DFT results

formula  symmetry  functional  result
TiMn₆Al₅  Immm  r²SCAN+DMFT at 600 K with a fixed double counting  DMFT magnetic-ion character of the band-edge states (lesser of the two edge values, 0 if there is no gap or a broad band defines it) 0.00 %; average long-lived magnetic moment of the Mn atoms from DMFT 1.98 μ_B
LaTi2Ir2  I4/mmm  PBEsol+DMFT at 600 K with a fixed double counting  DMFT magnetic-ion character of the band-edge states (lesser of the two edge values, 0 if there is no gap or a broad band defines it) 0.00 %
Ti2Ni3Zn  P-3m1  r²SCAN+DMFT at 600 K with a fixed double counting  DMFT magnetic-ion character of the band-edge states (lesser of the two edge values, 0 if there is no gap or a broad band defines it) 0.00 %
NiV2O6  P-1  PBEsol+DMFT at 600 K  DMFT magnetic-ion character of the band-edge states (lesser of the two edge values, 0 if there is no gap or a broad band defines it) 5 %